First-principles data

Task: estimate the r²SCAN result for Sc6MgIr5 (Immm).
Answer: bare conduction-electron plasma energy Ep 3.01 eV, minimum unscreened plasma energy over polarizations 2.89 eV, energy of the lowest plasmon mode 13.17 eV, −Re(ε)/Im(ε) at a wavelength of 633 nm 0.51, solar energy absorption of an opaque layer 41 % and light transmittance τv of a 10 nm layer 41 %

Task: estimate the r²SCAN result for Zr4Nb2C3S3 (C2/c).
Answer: density of states at the Fermi level 0.37 per eV per atom

Q: What does r2SCAN+rVV10 give for Tl3Sr2USe6 (C2/m)?
A: The maximum spin moment within an atomic sphere is 1.38 Bohr magnetons.

Task: estimate the r2SCAN+rVV10 result for Ba2Pt4BiSb3 (P-4m2).
Answer: electron occupation of the 6p subshell per bismuth atom 3.4, EF-referenced center of mass of the occupied Bi 6p partial DOS -3.68 eV, electron occupation of the 5s subshell per antimony atom 1.7, EF-referenced center of mass of the occupied Sb 5s partial DOS -9.84 eV, electron occupation of the 5p subshell per antimony atom 3.6 and EF-referenced center of mass of the occupied Sb 5p partial DOS -3.68 eV

Task: estimate the r2SCAN+rVV10 result for C14H8O2N2Br2 (P-1).
Answer: modulus of the nitrogen nuclear quadrupole coupling e²Qq/h 3.49 MHz, max. NQR freq. (N) 3.03 MHz, EFG tensor eigenvalue Vzz for Br 71.6 ×10²¹ V/m², Br quadrupolar asymmetry parameter ηQ 0.07, modulus of the bromine nuclear quadrupole coupling e²Qq/h 534 MHz and max. NQR freq. (Br) 267 MHz

Q: What does r2SCAN shifted to the HSE06 gap give for RbCa2GaO4 (Cmcm)?
A: The lowest photon energy with direct absorption coefficient α_dir ≥ 1 μm⁻¹ is 4.76 eV, the calculated onset–gap separation (E_onset − E_gap) is 0.25 eV, the lowest photon energy with direct absorption coefficient α_dir ≥ 10 μm⁻¹ is 5.85 eV, the coefficient of direct absorption for 589 nm light is 0.00 per μm and the ideal solar cell efficiency η (thickness L = 0.5 μm, direct absorption) is 0.0 %.

Task: estimate the r²SCAN result for CaPb (P4/mmm).
Answer: nearest-neighbour bond length d(Ca–Pb) 3.42 Å

Q: What does r²SCAN give for Sr2Cu2S3 (C2/m)?
A: The elastic stiffness C44 is 12.3 GPa, the elastic stiffness C55 is 18.6 GPa, the elastic stiffness C66 is 41.5 GPa, the elastic stiffness C15 is -15.9 GPa, the elastic stiffness C25 is -6.5 GPa and the elastic stiffness C35 is -20.3 GPa.

Q: What does r2SCAN+U+rVV10 shifted to the HSE06 gap give for CsTiGeI6 (C2)?
A: The n∞ is 2.15, the high-frequency dielectric constant is 4.62, the n at 589 nm is 2.62, the double refraction at long wavelengths is 0.144, the Δn(589 nm) is 0.802 and the lowest photon energy with direct absorption coefficient α_dir ≥ 1 μm⁻¹ is 2.06 eV.

Q: What does r²SCAN give for CrMnAlC (P-3m1)?
A: The imaginary part of the interband dielectric function at 3 eV is 17 and the imaginary part of the interband dielectric function at 5 eV is 14.

Task: estimate the HSE06 result for KAg2SnF8 (P2/m).
Answer: calculated band gap Eg 1.38 eV

Q: What does r2SCAN+rVV10 give for AuSbO4 (Cmmm)?
A: The electron m* (∥ c) is 0.80 m0 and the electron effective mass along the a axis is 1.0 m0.

Task: estimate the r2SCAN+rVV10 result for C18H16N2S4 (P21/c).
Answer: average QTAIM charge of C 0.05 e, average QTAIM charge of H 0.05 e, average QTAIM charge of N -1.27 e and average QTAIM charge of S 0.20 e

Q: What does r²SCAN give for YAl5 (P6322)?
A: The shear modulus of elasticity is 42.5 GPa, the modulus of elasticity in tension is 109 GPa, the Poisson coefficient is 0.28, the D_calc is 3.37 g/cm^3, the K is 83.4 GPa and the universal anisotropy factor AU is 0.36.

Task: estimate the r²SCAN result for TiNi4Pt (P6/mmm).
Answer: N(EF) including spin-orbit coupling 0.65 per eV per atom and atomization energy per atom with SOC 5.02 eV per atom

Task: estimate the HSE06 result for RbGdMnS3 (Cmcm).
Answer: calculated minimum direct energy gap 3.12 eV

Q: What does r²SCAN give for Sc2CuGa9 (P4/mmm)?
A: The real part of the dielectric constant at a wavelength of 633 nm is -24 and the imaginary permittivity ε″ at 633 nm is 41.

Task: estimate the r²SCAN result for ScIrAl (Pnma).
Answer: N(EF) including spin-orbit coupling 0.51 per eV per atom and atomization energy per atom with SOC 5.69 eV per atom

Q: What does r2SCAN+rVV10 give for ZrInBi2 (P4/mmm)?
A: The closest Bi–Bi contact distance is 3.06 Å, the nearest-neighbour bond length d(Zr–Bi) is 3.21 Å and the nearest-neighbour bond length d(Zr–In) is 3.26 Å.

Q: What does r²SCAN give for Ba2Pd4GeAs3 (P-4m2)?
A: The EFG tensor eigenvalue Vzz for Ba is -1.55 ×10²¹ V/m², the Ba quadrupolar asymmetry parameter ηQ is 0.13, the modulus of the barium nuclear quadrupole coupling e²Qq/h is 8.83 MHz, the max. NQR freq. (Ba) is 4.43 MHz, the EFG tensor eigenvalue Vzz for Ge is -12.8 ×10²¹ V/m² and the Ge quadrupolar asymmetry parameter ηQ is 0.00.

Task: estimate the r2SCAN+rVV10 result for La6Bi2SbTe3 (C2/m).
Answer: modulus of the antimony nuclear quadrupole coupling e²Qq/h 20.8 MHz and max. NQR freq. (Sb) 6.14 MHz

Q: What does r²SCAN give for Ca3Ag8Bi (R3m)?
A: The average Bader volume per Ca atom is 14.9 Å^3, the average Bader volume per Ag atom is 23.0 Å^3 and the average Bader volume per Bi atom is 32.5 Å^3.

Q: What does r2SCAN+U give for BiVSbO6 (C2/c)?
A: The average QTAIM charge of Bi is 2.12 e, the average QTAIM charge of V is 2.23 e, the average QTAIM charge of Sb is 3.05 e and the average QTAIM charge of O is -1.23 e.

Q: What does r2SCAN+rVV10 give for TeSe (Fddd)?
A: The mh* (∥ b) is 0.65 m0, the hole eff. mass (a direction) is 0.83 m0 and the mh* (∥ c) is 0.97 m0.